When GaNbO4 (C2/m, No. 12) is calculated with DFT (LDA), the electron effective mass is 1.73 mₑ.

We ran HSEsol on C8H6N2O2S4 (P-1, No. 2) (P = 1.5 GPa) and found that its electron effective mass is 0.84 mₑ.

We ran DFT-PBEsol on Cu4InGaAl2S8 (Amm2, No. 38) (+2% [100] uniaxial strain) and found that its electron effective mass is 0.15 mₑ.

We ran DFT-PBEsol on K3SbO4 (P-43n, No. 218) and found that its electron effective mass is 0.49 mₑ.

When B2AsP (P-4m2, No. 115) is calculated with DFT (LDA), the electron effective mass is 0.33 mₑ.

We ran HSE06+D3(BJ) on C8H18N2Te4 (C2/m) and found that its electron effective mass is 1.18 mₑ.

We ran vdW-DF2 on Mg3Zn5S6Te2 (P3m1, No. 156) and found that its electron effective mass is 0.18 mₑ.

When C3H20N4Se10 (Fmm2, No. 42) is calculated with DFT (LDA), the electron effective mass is 1.06 mₑ.

When BaPb3S4 (P4/mmm) is calculated with DFT-PBEsol, the electron effective mass is 0.17 mₑ.

When a two-dimensional (2D) nanosheet of PbFBr (using the PbFI cell parameters) is calculated with GLLB-SC, the electron effective mass is 0.53 mₑ.

When SnCd3SeTe3 (R3m, No. 160) is calculated with DFT-r2SCAN, the electron effective mass is 0.15 mₑ.

When K3AlF6 (R-3, No. 148) is calculated with DFT-r2SCAN, the electron effective mass is 0.56 mₑ.

We ran DFT (LDA) on BaSr2Sc2O6 (I4/mmm, No. 139) and found that its electron effective mass is 1.06 mₑ.

We ran DFT-r2SCAN on Cd2HgS2Te (Imm2, No. 44) and found that its electron effective mass is 0.08 mₑ.

We ran DFT-PBEsol on beta-cristobalite SiO2 (I-42d, No. 122) (under biaxial strain of +2.4% in the (100) plane) and found that its electron effective mass is 0.55 mₑ. In experiments on SiO2 (amorphous), the electron mass is 0.5 m_e (film, tunnelling effective mass, thermally grown thin oxide, Fowler-Nordheim tunnelling).

We ran mTASK on CO2 (Pnma) (remark: doubtful) and found that its electron effective mass is 4.96 mₑ.

When MgCd3S2Se2 (Fmm2, No. 42) is calculated with DFT-r2SCAN, the electron effective mass is 0.17 mₑ.

We ran DFT-r2SCAN on Pb4SnS4Te (I4mm) (+1% uniaxial strain along [100]) and found that its electron effective mass is 0.22 mₑ.

We ran HISS on C10H8Cl2F2N2Pt (P-1) (at 1 GPa) and found that its electron effective mass is 2.33 mₑ.

When InScN2 (P-3m1) (on the lattice of GaScN2) is calculated with r2SCAN+rVV10, the electron effective mass is 0.26 mₑ.

We ran optB88-vdW on KAlSiO4 (I-4, No. 82) (under biaxial strain of -1% in the (001) plane) and found that its electron effective mass is 0.50 mₑ.

We ran DFT-PBEsol on BeCu2GeS4 (I-4, No. 82) and found that its electron effective mass is 0.38 mₑ.

We ran DFT-PBEsol on CuMn2InS4 (I-42m, No. 121) (using the CuMn2InSe4 cell parameters) and found that its electron effective mass is 0.27 mₑ.

When Mg2ZnO3 (I4/mmm, No. 139) (under biaxial strain of -0.5% in the (100) plane) is calculated with DFT-PBEsol, the electron effective mass is 0.29 mₑ.